- K7O2ICl2 [No. 139]: r2SCAN+rVV10 formation energy from the elements -1.64 eV atom⁻¹
- Pd3ZnSb8 [No. 148]: r²SCAN nearest-neighbour Pd–Sb distance 2.69 Å, nearest-neighbour Zn–Sb distance 2.78 Å
- Zr3Fe [C2/m]: r²SCAN DOS at the Fermi level 0.96 per eV per atom
- Ag3NbTe2Se2 [No. 35]: r2SCAN+rVV10 electron effective mass along a 0.84 m₀, effective mass of electrons along the crystallographic b axis 1.2 m₀, electron mass parallel to the c-axis 1.7 m₀
- Eu2MgWO6 [No. 87]: r2SCAN shifted to the HSE06 gap refractive index at 589 nm (E ⊥ c) 1.21, index of refraction along c at a wavelength of 589 nm 1.12
- Zn2Sn3O8 [No. 186]: r2SCAN + SOC valence-band spin splitting Δ_v 0.00 meV, spin splitting Δ_CB 0.00 meV
- CsFe(CO3)2 [No. 148]: r2SCAN+U average electron effective mass 7.40 m₀
- CePd5Al2 [I4/mmm]: r²SCAN atomic volume 16.2 Å^3/atom
- LiCuCO3 [Ibca]: r²SCAN theoretical direct band gap 2.94 eV
- NiIr3 [R-3m]: r²SCAN (remark: metallic, and in good metals electrons carry most of the heat) B/G ratio 1.68, longitudinal speed of sound 5.47 km/s, sound velocity v_T (shear mode) 3.15 km/s, Debye-averaged speed of sound 3.50 km/s, T_D 438 K, minimum phonon thermal conductivity 1.2 W m-1 K-1
- Sc8Co2Al [No. 12]: r²SCAN average net Bader charge per Sc atom 1.13 e, average net Bader charge per Co atom -3.20 e, average net Bader charge per Al atom -2.61 e
- ZrFe4In [F-43m]: r²SCAN formation energy from the elements -0.11 eV atom⁻¹